Simulation summary

Task: estimate the PBEsol+SOC result for the point defect Hf_Zn in zinc telluride (ZnTe) (25% Hf-doped) (remark: doubtful: the moment doesn't fit the electron count, so bands are partly filled on this k-mesh).
Answer: total spin magnetic moment of the cell 1.589 μB, largest single-site spin moment (m_max) 0.735 μB and magnitude of the largest atomic orbital magnetic moment 0.184 μB